Simulation summary

[r²SCAN+SOC] CsNaZn3O4 (Cm): r2SCAN band gap with spin-orbit coupling = 2.02 eV
[r²SCAN+SOC] H2SeO4 (P212121, orthorhombic): r2SCAN band gap with spin-orbit coupling = 4.36 eV